Simulation summary

[DFT-PBEsol] Ni₂SrGeSi (space group I4mm): net spin moment = 0.00 Bohr magnetons per atom
[r2SCAN+rVV10] TaO2I (space group Cmcm): net spin moment = 0.00 Bohr magnetons per atom